First-principles data

## aqueous cleavage of the Si-O bond of Si(OH)3-OH by two HF, reactants plus 3 explicit H2O, preformed etchant complex conc. 1 M, associative mechanism, alt. to lowest path found
PBE0-D3(BJ)/SMD//B3LYP-D4 results
remark: this method missed its lab check
Gibbs energy barrier at 25 °C (largest rise from the reactants or any minimum reached first): 62.3 kJ/mol

## aqueous-phase In–O bond scission by HF + H3O⁺ in the In2O3 model cluster In(OH)F(H2O)-OIn(OH)2(H2O), explicit solvation by 3 extra waters, 1 molar etchant in preassociated form, bond from metal to entering group formed first
ωB97M-V/SMD//B3LYP-D4 results
remark: this method missed its lab check; the metal has fewer neighbors than in many solids, so may react far more easily than its film; the metal may hold too few waters; ωB97M-V's barriers on metals are below measured ones; forms with a further bridge, which can be much lower, were left out
Gibbs energy barrier at 25 °C (largest rise from the reactants or any minimum reached first): 48.4 kJ/mol
log10 of the Eyring rate per bond in s⁻¹ (25 °C, 1 mol/L of preassociated etchant): 4.3

## aqueous OH⁻ etch step that breaks the Al-N bond of [Al(OH)3-NH2]⁻ (model cluster for AlN in caustic solution), 3 extra explicit H2O, [etchant] = 1 M, hydrolysis pathway
PBE0-D3(BJ)/SMD//B3LYP-D4 results
remark: this method missed its lab check; continuum solvation is poor at so high a charge; the metal has fewer neighbors than in many solids, so may react far more easily than its film; the metal may hold too few waters; ωB97M-V's barriers on metals are below measured ones
Gibbs energy barrier at 25 °C (largest rise from the reactants or any minimum reached first): 7.7 kJ/mol
log10 of the Eyring rate per bond in s⁻¹ (25 °C, 1 mol/L of etchant): 11.4

## aqueous cleavage of the Si-O bond of Si(OCH3)2(CH=CH2)-OCH3 by acid hydrolysis with H3O⁺, with 3 extra explicit water molecules and 1 M etchant, via an associative route
LC-ωPBE-D3(BJ)/SMD//B3LYP-D4 results
remark: this method missed its lab check; probably too high, as the hydronium must stay beside the bond
Gibbs energy barrier at 25 °C (largest rise from the reactants or any minimum reached first): 81.4 kJ/mol
log10 of the Eyring rate per bond in s⁻¹ (25 °C, 1 mol/L of etchant): -1.5

## aqueous-phase Si-C bond scission by acidic hydrolysis (H3O⁺) in the Si(OH)3-CH2CH2SiH3 cluster model of SiC or SiCO, reactants plus 3 explicit H2O, etchant conc. 1 M, dissociative mechanism
LC-ωPBE-D3(BJ)/SMD//B3LYP-D4 results
remark: this method missed its lab check; probably too high, as the hydronium must stay beside the bond
Gibbs energy barrier at 25 °C (largest rise from the reactants or any minimum reached first): 186.2 kJ/mol
log10 of the Eyring rate per bond in s⁻¹ (25 °C, 1 mol/L of etchant): -19.8

## the aqueous cleavage of the Si-N bond of Si(NHSiH3)2F-NHSiH3 (a cluster model of silicon nitride) by HCl, 3 further explicit waters, etchant at 1 mol/L, its parts already together, an alternative to the lowest path found, associative path
LC-ωPBE-D3(BJ)/SMD//B3LYP-D4 results
remark: this method missed its lab check; ωB97M-V's Si-N barriers are far below those from measured etch rates
Gibbs energy barrier at 25 °C (largest rise from the reactants or any minimum reached first): 54.6 kJ/mol

## aqueous Si(CH3)2(NH2)-NHSiH3 + HF2⁻ reaction (Si–N cleavage, SiCN cluster model), with 3 extra explicit water molecules and 1 M etchant, via an associative route
r²SCAN-D4/SMD//B3LYP-D4 results
remark: this method missed its lab check; probably overstates the barrier, as another protonated group would leave first; ωB97M-V's Si-N barriers are far below those from measured etch rates
Gibbs energy barrier at 25 °C (largest rise from the reactants or any minimum reached first): 69.6 kJ/mol
log10 of the Eyring rate per bond in s⁻¹ (25 °C, 1 mol/L of etchant): 0.6

## aqueous Si-H hydrolysis of the SiGe model cluster Si(GeH3)(SiH3)2-H by H2O, associative pathway in pure water, 3 extra explicit H2O
LC-ωPBE-D3(BJ)/SMD//B3LYP-D4 results
remark: this method missed its lab check
Gibbs energy barrier at 25 °C (largest rise from the reactants or any minimum reached first): 143.3 kJ/mol
log10 of the Eyring rate per bond in s⁻¹ (25 °C, in pure water): -12.3

## neutral In–P bond hydrolysis in In(OH)2(H2O)–PH2 (InP cluster model) in water, no further explicit waters, etchant at 1 mol/L, hydrolysis
ωB97M-V/C-PCM//B3LYP-D4 results
remark: this method missed its lab check; a lower path may exist; the metal has fewer neighbors than in many solids, so may react far more easily than its film; the metal may hold too few waters; ωB97M-V's barriers on metals are below measured ones
Gibbs energy barrier at 25 °C (largest rise from the reactants or any minimum reached first): 136.0 kJ/mol
log10 of the Eyring rate per bond in s⁻¹ (25 °C, in pure water): -11.0

## oxidation of GeH(SiH3)(OH)-H (a cluster analogue of SiGe) at its Ge-H bond by ethaneperoxoic acid in aqueous media, etchant conc. 1 M, single-step oxidation, 3 added explicit H₂O
LC-ωPBE-D3(BJ)/SMD//B3LYP-D4 results
remark: this method missed its lab check; B3LYP-D4 and ωB97M-V disagree, so the saddle may be misplaced; ωB97M-V's barriers for Ge and SiGe are far above those from measured etch rates
Gibbs energy barrier at 25 °C (largest rise from the reactants or any minimum reached first): 144.2 kJ/mol
log10 of the Eyring rate per bond in s⁻¹ (25 °C, 1 mol/L of etchant): -12.5

## the aqueous cleavage of the Si-H bond of SiH(SiH3)2-H (a cluster model of silicon) by NH3, 3 further explicit waters, etchant at 1 mol/L, direct path with no adduct
LC-ωPBE-D3(BJ)/SMD//B3LYP-D4 results
remark: this method missed its lab check; rough, as its top isn't a saddle
Gibbs energy barrier at 25 °C (largest rise from the reactants or any minimum reached first): 162.8 kJ/mol
log10 of the Eyring rate per bond in s⁻¹ (25 °C, 1 mol/L of etchant): -15.7

## aqueous Si(OH)2F-OSiH3 + OH⁻ reaction (Si–O cleavage, SiO2 cluster model), 1 further explicit water, etchant at 1 mol/L, associative path
ωB97M-V/C-PCM//B3LYP-D4 results
remark: this method missed its lab check; with so few waters the separated reactants lie too high, so the etchant seems too reactive
Gibbs energy barrier at 25 °C (largest rise from the reactants or any minimum reached first): 43.6 kJ/mol
log10 of the Eyring rate per bond in s⁻¹ (25 °C, 1 mol/L of etchant): 5.2

## acidic Sn–N hydrolysis of Sn(OH)3-NHSn(OH)3 (oxidized Sn nitride surface cluster) with H3O⁺(aq), 3 extra explicit H2O, [etchant] = 1 M, hydrolysis pathway
ωB97M-V/SMD//B3LYP-D4 results
remark: this method missed its lab check; rough, as its top isn't a saddle; the metal has fewer neighbors than in many solids, so may react far more easily than its film; the metal may hold too few waters; ωB97M-V's barriers on metals are below measured ones; forms with a further bridge, which can be much lower, were left out
Gibbs energy barrier at 25 °C (largest rise from the reactants or any minimum reached first): 54.6 kJ/mol
log10 of the Eyring rate per bond in s⁻¹ (25 °C, 1 mol/L of etchant): 3.2

## aqueous cleavage of the Si-O bond of Si(OH)2-O in the ring Si(OH)2O(SiH2O)4 (a cluster model of SiO2) by water (helped by H3PO4), extra explicit waters: 3, etchant: 1 M, mechanism: associative, path: alternative to the lowest found
LC-ωPBE-D3(BJ)/SMD//B3LYP-D4 results
remark: this method missed its lab check
Gibbs energy barrier at 25 °C (largest rise from the reactants or any minimum reached first): 83.5 kJ/mol

## aqueous cleavage of the Si-Si bond of Si(OH)3-SiH2CH3 (a cluster model of carbon-doped silicon) by OH⁻, with 3 extra explicit water molecules and 1 M etchant, via an associative route
r²SCAN-D4/SMD//B3LYP-D4 results
remark: this method missed its lab check; B3LYP-D4 and ωB97M-V disagree, so the saddle may be misplaced
Gibbs energy barrier at 25 °C (largest rise from the reactants or any minimum reached first): 58.4 kJ/mol
log10 of the Eyring rate per bond in s⁻¹ (25 °C, 1 mol/L of etchant): 2.6

## aqueous Si-H hydrolysis of the SiGe model cluster Si(GeH3)2F-H by H2O, associative pathway in pure water, 3 extra explicit H2O
LC-ωPBE-D3(BJ)/SMD//B3LYP-D4 results
remark: this method missed its lab check
Gibbs energy barrier at 25 °C (largest rise from the reactants or any minimum reached first): 77.7 kJ/mol
log10 of the Eyring rate per bond in s⁻¹ (25 °C, in pure water): -0.8

## the aqueous cleavage of the Si-N bond of Si(NHSiH3)2(NH2)-NHSiH3 (a cluster model of silicon nitride) by HF2⁻, 3 further explicit waters, etchant at 1 mol/L, associative path
r²SCAN-D4/SMD//B3LYP-D4 results
remark: this method missed its lab check; probably overstates the barrier, as another protonated group would leave first; ωB97M-V's Si-N barriers are far below those from measured etch rates
Gibbs energy barrier at 25 °C (largest rise from the reactants or any minimum reached first): 70.1 kJ/mol
log10 of the Eyring rate per bond in s⁻¹ (25 °C, 1 mol/L of etchant): 0.5

## the aqueous cleavage of the Si-N bond of Si(NHSiH3)2F-NHSiH3 (a cluster model of silicon nitride) by HO2⁻ (keeping its O-O bond), 3 further explicit waters, etchant at 1 mol/L, associative path
r²SCAN-D4/SMD//B3LYP-D4 results
remark: this method missed its lab check; ωB97M-V's Si-N barriers are far below those from measured etch rates
Gibbs energy barrier at 25 °C (largest rise from the reactants or any minimum reached first): 37.4 kJ/mol
log10 of the Eyring rate per bond in s⁻¹ (25 °C, 1 mol/L of etchant): 6.2

## Si–O bond cleavage in the silicon oxynitride cluster model Si(NH2)2(OH)-OSiH3 by F⁻ in aqueous solution, with 3 extra explicit water molecules and 1 M etchant, via an associative route
ωB97M-V/SMD//B3LYP-D4 results
remark: this method missed its lab check
Gibbs energy barrier at 25 °C (largest rise from the reactants or any minimum reached first): 67.7 kJ/mol
log10 of the Eyring rate per bond in s⁻¹ (25 °C, 1 mol/L of etchant): 0.9
log10 of the second-order Eyring rate constant per bond in L mol⁻¹ s⁻¹ (25 °C, dilute limit): 0.9

## the aqueous oxidation of the Ge-Si bond of GeH(GeH3)(SiH3)-SiH3 (a cluster model of SiGe) by peracetic acid, 3 further explicit waters, etchant at 1 mol/L, one-step oxidation
PBE0-D3(BJ)/SMD//B3LYP-D4 results
remark: this method missed its lab check; ωB97M-V's barriers for Ge and SiGe are far above those from measured etch rates
Gibbs energy barrier at 25 °C (largest rise from the reactants or any minimum reached first): 97.4 kJ/mol
log10 of the Eyring rate per bond in s⁻¹ (25 °C, 1 mol/L of etchant): -4.3

## aqueous-phase silicon–nitrogen bond hydrolysis assisted by NH3 in silicon nitride modeled as the Si(OH)3-NHSiH3 cluster, with 3 extra explicit water molecules and 1 M etchant, via an associative route
LC-ωPBE-D3(BJ)/SMD//B3LYP-D4 results
remark: this method missed its lab check; ωB97M-V's Si-N barriers are far below those from measured etch rates
Gibbs energy barrier at 25 °C (largest rise from the reactants or any minimum reached first): 61.7 kJ/mol
log10 of the Eyring rate per bond in s⁻¹ (25 °C, 1 mol/L of etchant): 2.0

## aqueous cleavage of the Si-O bond of Si(OH)2-O in the ring Si(OH)2O(SiH2O)4 (a cluster model of SiO2) by water, +3 explicit H2O, pure H2O, associative, not the lowest path found
LC-ωPBE-D3(BJ)/SMD//B3LYP-D4 results
remark: this method missed its lab check
Gibbs energy barrier at 25 °C (largest rise from the reactants or any minimum reached first): 78.3 kJ/mol

## aqueous cleavage of the Si-Si bond of Si(OH)-Si at a corner of a ten-atom cage cut from silicon and capped with H, as on a (111) face (a cluster model of silicon) by HF, with 3 extra explicit water molecules and 1 M etchant, via an associative route
r²SCAN-D4/SMD//B3LYP-D4 results
remark: this method missed its lab check; rough, as its top isn't a saddle
Gibbs energy barrier at 25 °C (largest rise from the reactants or any minimum reached first): 86.4 kJ/mol
log10 of the Eyring rate per bond in s⁻¹ (25 °C, 1 mol/L of etchant): -2.3

## aqueous reaction of the OH⁻ ion with Hf(OH)3-NH2 (a model cluster for the oxidised surface of hafnium nitride) that breaks the Hf–N bond, 3 extra explicit H2O, [etchant] = 1 M, hydrolysis pathway
ωB97M-V/C-PCM//B3LYP-D4 results
remark: this method missed its lab check; the metal has fewer neighbors than in many solids, so may react far more easily than its film; the metal may hold too few waters; ωB97M-V's barriers on metals are below measured ones
Gibbs energy barrier at 25 °C (largest rise from the reactants or any minimum reached first): 50.3 kJ/mol
log10 of the Eyring rate per bond in s⁻¹ (25 °C, 1 mol/L of etchant): 4.0